Calculated properties

* tetragonal CuAlSe2(110)/tetragonal AlGaAs2(100) [zincblende (110)] heterojunction: r2SCAN+rVV10 with HSE06 band edges valence offset (film less substrate) -0.548 eV, conduction offset (film less substrate) 0.0115 eV